Computed values

Within r2SCAN, La3ZnCrS7 in P63 is found to have a density of 4.53 g/cc, a signed distance to the hull of all other phases (positive above) of 34 meV per atom and an E_coh of 5.05 eV per atom.
Within rev-vdW-DF2, Nb2AuAl3 in P4/mmm is found to have a density of 7.78 g/cc, a signed distance to the hull of all other phases (positive above) of 156 meV per atom and a total density of states (TDOS) at E_F of 0.38 per eV per atom.
Within r2SCAN, TaCoP in #62 is found to have a density of 11.97 g/cc, a signed distance to the hull of all other phases (positive above) of -64 meV per atom, an E_coh of 6.16 eV per atom and a total density of states (TDOS) at E_F of 0.43 per eV per atom.
Within r2SCAN, Sc₂MgIr₃ in #164 is found to have a density of 12.01 g/cc, a signed distance to the hull of all other phases (positive above) of -2 meV per atom, an E_coh of 6.08 eV per atom and a total density of states (TDOS) at E_F of 0.32 per eV per atom.
Sr4Te3 in R-3m was studied in r2SCAN, where its density equals 4.20 g/cc, its signed distance to the hull of all other phases (positive above) equals 53 meV per atom and its total density of states (TDOS) at E_F equals 0.18 per eV per atom.
ZrSnO₄ in #65 was studied in PBEsol, where its density equals 6.07 g/cc and its signed distance to the hull of all other phases (positive above) equals 46 meV per atom.
TiMnSn4 in P6222 was studied in r2SCAN, where its density equals 7.31 g/cc, its signed distance to the hull of all other phases (positive above) equals 34 meV per atom, its E_coh equals 3.57 eV per atom and its total density of states (TDOS) at E_F equals 0.44 per eV per atom.
Within r2SCAN, Nb₄CN₃ in #221 is found to have a density of 8.14 g/cc, a signed distance to the hull of all other phases (positive above) of 170 meV per atom, an E_coh of 6.96 eV per atom and a total density of states (TDOS) at E_F of 0.46 per eV per atom.
K₂NaInAs₂ in #72 was studied in r2SCAN+rVV10, where its density equals 3.53 g/cc, its signed distance to the hull of all other phases (positive above) equals 9 meV per atom and its E_coh equals 2.61 eV per atom. Experiment gives K2NaInAs2 (orthorhombic) a density of 3.461 g/cm³ (calculated from X-ray cell).
Within r2SCAN+rVV10, Ga₂Sb₂C₄N₂H₁₆S₇ in #15 is found to have a density of 2.63 g/cc, a signed distance to the hull of all other phases (positive above) of 32 meV per atom and an E_coh of 3.72 eV per atom.
chalcopyrite CuGaSe₂ was studied in r2SCAN, where its density equals 5.55 g/cc, its signed distance to the hull of all other phases (positive above) equals -43 meV per atom and its E_coh equals 3.52 eV per atom. Measurements on it find a density of 5.56 g/cm³ (chalcopyrite) and a cohesive energy of 3.456 eV per atom (mass spectrometry).
Zn2GaO2N in Cmc21 was studied in r2SCAN, where its density equals 5.83 g/cc, its signed distance to the hull of all other phases (positive above) equals 18 meV per atom and its E_coh equals 4.01 eV per atom.
Within r2SCAN, L21 ScCu₂Al is found to have a density of 5.66 g/cc, a signed distance to the hull of all other phases (positive above) of -17 meV per atom, an E_coh of 4.29 eV per atom and a total density of states (TDOS) at E_F of 0.37 per eV per atom.
Within r2SCAN, Ca6HfO8 in Fm-3m is found to have a density of 4.20 g/cc, a signed distance to the hull of all other phases (positive above) of 12 meV per atom and an E_coh of 6.12 eV per atom.
8H-BaMnO₃ was studied in r2SCAN+U, where its density equals 6.07 g/cc and its signed distance to the hull of all other phases (positive above) equals -26 meV per atom. Experimentally, BaMnO3 (β, hexagonal, P63/mmc) has a density of 6.11 g/cm³ (X-ray density).
KBaCu₂Te₄ in #107 was studied in PBEsol, where its density equals 6.01 g/cc, its signed distance to the hull of all other phases (positive above) equals 20 meV per atom and its total density of states (TDOS) at E_F equals 0.24 per eV per atom.
cubic ScF₃ was studied in r2SCAN, where its density equals 2.59 g/cc, its signed distance to the hull of all other phases (positive above) equals -4235 meV per atom and its E_coh equals 5.90 eV per atom. In experiments on it, the density is 2.5 g/cm³ and the cohesive energy is 5.86 eV per atom (heats of formation).
Ta₃Se₂S₄ in #12 was studied in r2SCAN+rVV10, where its density equals 7.47 g/cc, its signed distance to the hull of all other phases (positive above) equals 24 meV per atom, its E_coh equals 5.85 eV per atom and its total density of states (TDOS) at E_F equals 0.35 per eV per atom.
Within r2SCAN, Cu₂Ga₂SeS₃ in #5 is found to have a density of 4.74 g/cc, a signed distance to the hull of all other phases (positive above) of 5 meV per atom and an E_coh of 3.77 eV per atom.
RaAl(BO₃)F₂ in #190 was studied in r2SCAN, where its density equals 5.68 g/cc, its signed distance to the hull of all other phases (positive above) equals -31 meV per atom and its E_coh equals 6.12 eV per atom.
Within r2SCAN, Ga3AlP4 in I-42m is found to have a density of 3.67 g/cc, a signed distance to the hull of all other phases (positive above) of 3 meV per atom and an E_coh of 3.78 eV per atom.
Within r2SCAN, TaNb₄Se₂S₂ in #12 is found to have a density of 7.93 g/cc, a signed distance to the hull of all other phases (positive above) of 40 meV per atom, an E_coh of 5.85 eV per atom and a total density of states (TDOS) at E_F of 0.45 per eV per atom.
Within r2SCAN+rVV10, ZrSeS₂ in #11 is found to have a density of 4.37 g/cc, a signed distance to the hull of all other phases (positive above) of 54 meV per atom and an E_coh of 5.04 eV per atom.
Within r2SCAN+rVV10, LiBaB₃S₆ in #9 is found to have a density of 2.56 g/cc, a signed distance to the hull of all other phases (positive above) of 16 meV per atom and an E_coh of 4.81 eV per atom.
La₃ZnSi₂ in #62 was studied in r2SCAN+rVV10, where its density equals 5.69 g/cc, its signed distance to the hull of all other phases (positive above) equals 21 meV per atom, its E_coh equals 4.67 eV per atom and its total density of states (TDOS) at E_F equals 0.47 per eV per atom.
YBiCr₂O₈ in #22 was studied in r2SCAN+U, where its density equals 5.37 g/cc and its signed distance to the hull of all other phases (positive above) equals 48 meV per atom.
stannite Cu2ZnSiTe4 in I-42m was studied in r2SCAN+rVV10, where its density equals 5.80 g/cc and its E_coh equals 3.30 eV per atom. As measured, it has a density of 5.77 g/cm³ (stannite, 300 K, X-ray).
Within r2SCAN+rVV10, K₂SeS₂ in #36 is found to have a density of 2.71 g/cc, a signed distance to the hull of all other phases (positive above) of -7 meV per atom and an E_coh of 3.11 eV per atom.
NaReF6 in P42/mcm was studied in r2SCAN, where its density equals 4.99 g/cc, its signed distance to the hull of all other phases (positive above) equals -28 meV per atom and its E_coh equals 4.31 eV per atom.
rocksalt LuBi in #225 was studied in r2SCAN+rVV10, where its density equals 10.87 g/cc, its signed distance to the hull of all other phases (positive above) equals -300 meV per atom, its E_coh equals 4.50 eV per atom and its total density of states (TDOS) at E_F equals 0.11 per eV per atom.
Sc₃Cu₄Si₄ in #71 was studied in PBEsol, where its density equals 5.18 g/cc, its signed distance to the hull of all other phases (positive above) equals -35 meV per atom and its total density of states (TDOS) at E_F equals 0.21 per eV per atom.
Within r2SCAN, Ga₆S₇ in #11 is found to have a density of 4.09 g/cc, a signed distance to the hull of all other phases (positive above) of 184 meV per atom and an E_coh of 3.51 eV per atom.